DD-RSH-CAM gives oxygen-site fluorine in NiAs-type BaO in P6_3/mmc (remark: further charges may be stable) a transition level above valence band (+1/0) of 4.93 eV and a transition level below conduction band (+1/0) of 0.02 eV. r2SCAN with HSE06 band edges predicts that a vacant silver site in tetragonal Ag2CdO4 in I4_1/a (in equilibrium with the host's decomposition products) has a formation energy with Fermi level at valence band top (charge +3) of -0.21 eV, a formation energy with Fermi level at valence band top (charge +2) of 0.29 eV, a formation energy with Fermi level at valence band top (charge +1) of 1.68 eV, a formation energy with Fermi level at valence band top (charge 0) of 3.19 eV, a formation energy with Fermi level at valence band top (charge -1) of 4.83 eV and a formation energy with Fermi level at valence band top (charge -2) of 7.52 eV. r2SCAN+rVV10 with HSE06 band edges gives a vacant phosphorus site in triclinic C7H10Al3FNO12P3 in P-1 (Wyckoff position 2i (0.35, 0.83, 0.86), chemical potentials set by the decomposition products) a formation energy with Fermi level in mid gap of 11.66 eV. DFT-HSE06 predicts that a vacant gold site in tetragonal BaAu2O4 in I4_1/a has a transition level above valence band (+1/0) of 1.30 eV, a transition level below conduction band (+1/0) of 1.80 eV, a transition level above valence band (0/-1) of 1.40 eV, a transition level below conduction band (0/-1) of 1.70 eV, a transition level above valence band (-1/-3) of 2.38 eV and a transition level below conduction band (-1/-3) of 0.72 eV. r2SCAN with HSE06 band edges predicts that S vacancy in Ca2P2S6 in P21/c (site 4e at 0.27 0.69 0.95) (remark: further charges may be stable) has a unpaired electrons (charge +2) of 0.00, a unpaired electrons (charge +1) of 1 and a unpaired electrons (charge 0) of 0.00. DFT-r2SCAN predicts that the (0001) facet of trigonal LaInTeO6 in P-31c (a half layer of La termination above 3 O, from the bulk band edges) has an ionization energy of 5.33 eV. r2SCAN with HSE06 band edges gives Al vacancy in MgAl2O4 in Cmcm (in the growth that favours it most) a formation energy with Fermi level in mid gap of -0.43 eV. DFT-r2SCAN gives Ge on Ga's site next to Sn on Ga's site in wurtzite GaN in P63mc a binding energy (positive if they attract) (Ge_Ga(+1) + Sn_Ga(+1) → Ge_Ga–Sn_Ga(+2)) of -0.45 eV. r2SCAN+rVV10 with HSE06 band edges predicts that a vacant barium site in monoclinic Ba3Si2As4 in C2/c (lattice site 4e (0, 0.06, 0.25), growth environment where the defect forms most readily) has a formation energy with Fermi level in mid gap of 2.15 eV. r2SCAN+rVV10 predicts that the (10-11) facet of trigonal TlCrTe2 in P-3m1 (a half layer of Te termination above a half layer of Cr, a half layer of Te and Tl) has a work function of 4.71 eV. DFT-r2SCAN gives the (001) facet of monoclinic Pb3O(OH)2I2 in C2/m (I termination above Pb, from the bulk band edges) an electron affinity of 3.71 eV. r2SCAN+rVV10 gives rhombohedral BaCaPdAl in R3m a nearest neighbours (Pd–Al) of 2.50 Å, a nearest neighbours (Ca–Pd) of 3.13 Å and a nearest neighbours (Ba–Al) of 3.47 Å. DFT-r2SCAN predicts that the (100) facet of monoclinic OsSbS in P2_1/c (Sb termination above Os) has an outer atoms move out from slab middle (Sb) of 0.00 Å. r2SCAN+rVV10 gives the (001) facet of chalcopyrite AgGaTe2 (a half layer of Te termination above AgGa) a surface energy of 0.62 J/m². DFT-HSE06 predicts that a complex of a carbon antisite on the silicon site and silicon-site magnesium in 4H-SiC has a net spin moment (charge -1) of 1 μB and a net spin moment (charge -2) of 0 μB. DFT-HSE06 predicts that La on Hg's site in Cu2HgSnSe3S in Cm has a transition level above valence band (+1/0) of 0.41 eV and a transition level below conduction band (+1/0) of 0.00 eV.